BiSbSe3, atomically thin sheet; MS2; EA 5.04 eV